Within r2SCAN, Rb$_2$AgCl$_7$(010) in C2/m (6.9 Å slab) is found to have an ionization potential of 7.22 eV.
Within SCAN0, Mg$_2$CdS$_2$Se in Cmc2$_1$ is found to have a calculated band gap of 4.39 eV.